* Ni₄Fe in Immm, under biaxial strain of +3% in the (100) plane: PET-OMat-S (machine-learned potential) lowest Γ-point phonon frequency excluding acoustic modes (imaginary reported as negative) 108.7 cm-1